formula	case	theory	remark	ionisation energy [eV]
GeSSe	sheet	DFT-PBE	doubtful	5.67